r2SCAN with HSE06 band edges gives an oxygen vacancy in beta-BaZr(PO4)2 (Wyckoff position 2d (1/3, 2/3, 0.05), most favorable growth conditions for the defect) (remark: further charges may be stable; The perfect crystal gains by a distortion that a defect or a carrier set off in another calculation, so it is probably unstable at 0 K, and these numbers are for the undistorted form) a formation energy ΔEf with the Fermi level at the center of the bandgap of 0.91 eV.